Simulation summary

wolframite-type GaTaO4 by r2SCAN => theoretical density 8.22 g/cm3, E_hull (compound itself excluded from the hull) -15 meV atom⁻¹, cohesive energy E_c 6.38 eV/atom
tetragonal KNa2In2As3 [P-4m2] by HSE06 => calculated E_g 0.39 eV
orthorhombic HfMoB2 [Amm2] by r2SCAN => formation energy from the elements -0.77 eV/atom
orthorhombic CsTi2Cu2As4 [C222] by r2SCAN => theoretical density 4.19 g/cm3, E_hull (compound itself excluded from the hull) 95 meV atom⁻¹, cohesive energy E_c 3.81 eV/atom, electronic DOS g(E_F) 0.61 per eV per atom
hexagonal W3MoC4 [P-6m2] by r2SCAN => magnetization M 0.00 μB/atom
Na2TlTaSe4 [I-42m] by a fit to the RPA's screening (on r²SCAN's bands) => screening wavenumber 1.15 Å⁻¹
hexagonal VMo2P3 [P-62m] by phonons alone in r²SCAN, at 300 K => electron MFP at room temperature from r²SCAN 6.6 nm
monoclinic WSeBr4 [Cc] by r2SCAN => formation energy from the elements -0.54 eV/atom